Calculated properties

When the band of the bend of OH bonded to Si (mixed with the Si-O stretch of OH bonded to Si; motion of the slab's own bonds; the 2nd highest in wavenumber of 3 such; one mode per cell) at the reacting site after the step Ta-O-H* + HfCl4 → Ta-O-HfCl3* + HCl (earlier: TaCl5 binds at O-H and loses Cl as HCl, then H2O replaces the grafted group's Cl with OH, releasing HCl (four times)) on α-cristobalite SiO2(101) surface with 4.9 single silanol groups per nm² (slab model with a cell area of 1.6 nm²) is calculated with PBEsol (remark: not checked against measurements; the product may have lower forms; rough, from few k-points), the infrared intensity (per cell, summed over both in-plane directions) is 190 km/mol.